Simulation summary

Zn2CsAs2 [I4/mmm, tetragonal], spin-orbit: if heavy / DFT-r2SCAN / resistivity at 300 K of a square wire 8 nm wide in r2SCAN, with any correction for spin-orbit coupling: 33.5 μΩ cm
Ge2AsSe [R-3m, rhombohedral] / DFT-r2SCAN / net magnetic moment: 0.00 μB/atom
Ca10Se3F16 [Pmm2] / DFT-r2SCAN / formation energy: -3.79 eV/atom
NOP2F11 [P1, triclinic] / r2SCAN+rVV10 / bulk modulus: 11 GPa